Computed values

Rb₂K₂OBr₂ (I4/mmm, No. 139) by DFT (LDA) → mean electron mass 0.34 electron masses